Task: estimate the HSE06 result for ScAl2N3 [R3m].
Answer: computed energy gap 4.27 eV